DFT results

## pristine NiAl(110), Ga atom (bonded to 3 Cl, and to Ni of the surface) of intact adsorbed GaCl3, coverage 1.08 per nm²
r²SCAN+rVV10 results
remark: at best metastable, as a reacted form is lower
min. Ga-Cl bond distance: 2.14 angstrom
maximum bond distance r_max(Ga–Cl): 2.40 angstrom
Ga(adsorbate)-Ni(surface) bond distance: 2.28 angstrom
Δz above the uppermost heavy atom of the adsorbate-free surface: 2.1 angstrom